amorphous SiO2 with 4.1 OH per nm², reaction O-H* + Hf(MeCp)2Me(OMe) → O-Hf(MeCp)2(OMe)* + CH4 (Hf(MeCp)2Me(OMe) = methoxo(methyl)bis(methylcyclopentadienyl)hafnium) at a full inhibitor layer of (dimethylamino)trimethylsilane (bound by SiMe3(NMe2) + H* → SiC3H9* + C2H7N; 2.8 per nm²), less one molecule per cell,, 1.45 nm² cell, gas at 10 Pa by transition-state theory on r2SCAN+rVV10 (remark: not checked against measurements; one patch of a glass that a learned potential made; the slab has a lower form; with estimated vibrations) → log10 of the net rate per site in s⁻¹, ignoring competing reactions (150 °C) -7.5, log10 of the net rate per site in s⁻¹, ignoring competing reactions (250 °C) -6.8, log10 of the net rate per site in s⁻¹, ignoring competing reactions (350 °C) -6.3
bare Ru(0001) surface, reaction Ta(NtBu)(NMe2)3 → Ta(NMe2)3* + NtBu* (Ta(NtBu)(NMe2)3 = (tert-butylimido)tris(dimethylamido)tantalum), 1.01 nm² slab cell, gas phase at 10 Pa by transition-state theory on rev-vdW-DF2//r2SCAN+rVV10 (remark: this method missed its lab check on sticking probabilities; crowded by its periodic images; the product can fall back, so it assumes a further step that takes 1 s; with estimated vibrations) → log10 of the net rate per site in s⁻¹, ignoring competing reactions (150 °C) -0.4, log10 of the net rate per site in s⁻¹, ignoring competing reactions (250 °C) -0.1, log10 of the net rate per site in s⁻¹, ignoring competing reactions (350 °C) 0.0, log10 of the net rate per site in s⁻¹, ignoring competing reactions (450 °C) 0.2
a-Si3N4 surface bearing 4.3 NH2 groups and 4.3 NH groups per nm², reaction Mo(PhEt)2 → Mo(PhEt)* + PhEt (Mo(PhEt)2 = bis(ethylbenzene)molybdenum), 1.16 nm² slab cell, gas phase at 10 Pa by transition-state theory on optB88-vdW//r2SCAN+rVV10 (remark: r2SCAN+rVV10 missed its lab check on sticking probabilities; a lower path may exist; a structure isn't fully relaxed; an upper limit; crowded by its periodic images; from a constrained structure, not a true saddle; its edge-sharing tetrahedra may be unusually reactive; one patch of a glass that a learned potential made; the slab has a lower form; with estimated vibrations) → log10 of the net rate per site in s⁻¹, ignoring competing reactions (150 °C) -10.7, log10 of the net rate per site in s⁻¹, ignoring competing reactions (250 °C) -9.1, log10 of the net rate per site in s⁻¹, ignoring competing reactions (350 °C) -8.1, log10 of the net rate per site in s⁻¹, ignoring competing reactions (450 °C) -7.3
bare W(110) surface, reaction Mo(MeCp)(CO)2(NO) → Mo(MeCp)(CO)(NO)* + CO* (Mo(MeCp)(CO)2(NO) = dicarbonyl(methylcyclopentadienyl)(nitrosyl)molybdenum) at a full inhibitor layer of (dimethylamino)trimethylsilane (bound by SiMe3(NMe2) → SiC5H14N* + ½ H2; 2.0 per nm²), 1.48 nm² slab cell, gas phase at 10 Pa by transition-state theory on optB88-vdW//r2SCAN+rVV10 (remark: not checked against measurements; from a constrained structure, not a true saddle; other bonds change too; the inhibitors move aside, over an unknown barrier; the top may be a constrained point on the way into the layer; with estimated vibrations) → log10 of the net rate per site in s⁻¹, ignoring competing reactions (150 °C) -3.0, log10 of the net rate per site in s⁻¹, ignoring competing reactions (250 °C) -2.8, log10 of the net rate per site in s⁻¹, ignoring competing reactions (350 °C) -2.6
amorphous Al2O3 surface with an OH density of 7.2 nm⁻², reaction O-H* + SiH4 → O-SiH3* + H2, 1.11 nm² slab cell, gas phase at 10 Pa by transition-state theory on ωB97M-V//r2SCAN+rVV10 (remark: r2SCAN+rVV10 missed its lab check on sticking probabilities; a higher saddle may lie on the way; an unconfirmed saddle; an upper limit; from a constrained structure, not a true saddle; includes a surface proton's move; one patch of a glass that a learned potential made; other bonds change too; the slab has a lower form) → log10 of the net rate per site in s⁻¹, ignoring competing reactions (150 °C) -5.0, log10 of the net rate per site in s⁻¹, ignoring competing reactions (250 °C) -3.8, log10 of the net rate per site in s⁻¹, ignoring competing reactions (350 °C) -2.9, log10 of the net rate per site in s⁻¹, ignoring competing reactions (450 °C) -2.3